Computed values

| compound | space group | system | functional | remark | result |
|---|---|---|---|---|---|
| C6Al2Cl10N2S4 | P-1 | +2% uniaxial strain along [001], other dimensions held | rVV10 | doubtful | hole effective mass (harmonic mean over directions) 2.969 m0 |
| Fe-Co-Cu compound Fe2Co3Cu3 | P-4m2, tetragonal | +1% axial strain in the [110] direction | PBEsol | - | magnetic moment per atom 1.27 μ_B/atom |
| indium gallium aluminum nitride InGa3Al2N6 | C222, orthorhombic | biaxial ε∥ = -3%, (001) plane | r2SCAN | - | V/N 11.3 Å3/atom |
| W-Mo compound W4Mo3 | R-3m, rhombohedral | - | HSE06 | - | V/N 15.7 Å3/atom |
| tungsten molybdenum selenide WMo2Se6 | P-6m2, hexagonal | +3% biaxial strain in (0001), no Poisson relaxation | GFN1-xTB (tight binding) | doubtful: it relaxed to a cell whose proportions differ from the given one's by over 8% | calculated direct gap Eg,dir 0.947 eV |
| CdHgZn2S4 | Ama2 | - | PBEsol | - | hole effective mass (harmonic mean over directions) 0.271 m0; energy relative to the I-4 ordering 13.39 meV/atom |
| Rb2CuPo2 | Ibam | +1.5% biaxial strain in the (001) plane | r2SCAN | - | V/N 41.3 Å3/atom |
| AsOF | Cc, monoclinic | 8 GPa | HSE06+D3 | - | calculated energy band gap 5.25 eV |
| Rb2ZnGeSe4 | P42/mcm, tetragonal | - | BEEF-vdW | - | V/N 29.4 Å3/atom |
| Pt-Ni compound PtNi3 | I4/mmm, tetragonal | opposite spins on successive (100) layers | r2SCAN | - | electronic DOS in a window of about ±0.4 eV centered on the Fermi energy 1.590 states/eV per atom; largest single-site spin moment (m_max) 0.599 Bohr magnetons; relative energy E_rel (FM-initialized state taken as zero) 86.86 meV per Ni atom |
| TaNbV2GeSi | Pm, monoclinic | - | r2SCAN | - | electronic DOS in a window of about ±0.4 eV centered on the Fermi energy 0.523 states/eV per atom |
| Mn-Ga-Zn compound Mn4GaZn | Cmmm, orthorhombic | - | SevenNet-l3i5 (machine-learned potential) | - | G_VRH 39.82 GPa; Hill Young's modulus EH 108.8 GPa; Poisson's ratio νH in the Hill approximation 0.367; longitudinal acoustic velocity (polycrystalline average) 4.820 km s⁻¹; transverse sound velocity vt of the polycrystalline aggregate 2.212 km s⁻¹; ΘD (elastic) 323.5 K |
| Pt-Ru compound PtRu | R-3m, rhombohedral | - | SevenNet-l3i5 (machine-learned potential) | - | V/N 14.8 Å3/atom |
| strontium calcium bismuth oxide SrCaBi4O8 | Cm, monoclinic | - | HSE06+D3(BJ) | - | calculated direct gap Eg,dir 3.837 eV; median photon energy hν for optical transitions 7.423 eV |
| strontium palladium chloride SrPdCl6 | R-3m, rhombohedral | - | PET-OMat-S+D3(BJ) (machine-learned potential) | - | formation energy from the elements -1.42 eV atom⁻¹ |
| Mg2HfTiIr2Zn2 | P-4m2, tetragonal | - | SOGGA | - | formation energy from the elements -0.43 eV atom⁻¹ |
| strontium calcium titanium nitride SrCaTi2N4 | P4mm, tetragonal | - | PBEsol | - | B0 137 GPa |
| Pb3Sn3SSe5 | P3m1 | - | HSE06 | - | CBM effective mass 0.18 m0 |
| C12H36Cl12O6S6Tc3 | P-1, triclinic | 3 GPa | HSE06 | doubtful | hole effective mass (harmonic mean over directions) 4.208 m0 |
| Au2ZnSiS3Se | Cm, monoclinic | - | WC | - | calculated energy band gap 1.07 eV |
| yttrium scandium aluminum nitride Y6ScAlN8 | P2/m, monoclinic | - | HSE06 | - | average distance from the Al site to its 6 nearest neighbors 2.261 Å |
| lithium strontium niobium oxide Li2SrNb2O7 | I4/mmm, tetragonal | biaxial ε∥ = +1%, (001) plane | optB86b-vdW | - | calculated energy band gap 1.65 eV |
| Sr2TiNbO6 | I4/m | - | PBEsol+DMFT | - | maximum PM-phase persistent d-shell moment 0.143 Bohr magnetons; highest instantaneous on-site magnetic moment of the d electrons 1.431 Bohr magnetons; quasiparticle mass enhancement 1.239 |
| potassium silver copper telluride K2AgCuTe2 | P-6m2, hexagonal | - | r2SCAN | - | B0 29 GPa |
| CoC4N2H4F2 | Cmmm, orthorhombic | - | HSE06 | not the ground state | largest single-site spin moment (m_max) 2.757 Bohr magnetons |
| cadmium zinc oxide CdZnO2 | Pmmm, orthorhombic | 8 GPa | HSE06+D3 | - | D_calc 8.006 g/cm3; nearest-neighbor distance averaged over all atoms 2.149 Å; average distance from the Zn site to its 4 nearest neighbors 2.110 Å |
| Li6PO5Cl | F-43m | - | LAK | - | formation energy from the elements -2.42 eV atom⁻¹ |
| gallium aluminum phosphide GaAl4P5 | I-4m2, tetragonal | - | r2SCAN | - | V/N 20.4 Å3/atom |
| lithium tantalum bismuth oxide Li6TaBiO8 | Fmm2, orthorhombic | -2% axial strain in the [010] direction | r2SCAN | doubtful | hole effective mass (harmonic mean over directions) 2.630 m0 |
| HfTiMoPd | P4mm | - | r²SCAN+rVV10 | - | formation energy from the elements -0.45 eV atom⁻¹ |
| Ta-V-Ni compound TaVNi6 | Pmm2, orthorhombic | - | BLYP | - | electronic DOS in a window of about ±0.2 eV centered on the Fermi energy 0.747 states/eV per atom |
| Sn5Se5S | Cm, monoclinic | - | HSE06 | - | electronic DOS in a window of about ±0.4 eV centered on the Fermi energy 0.310 states/eV per atom |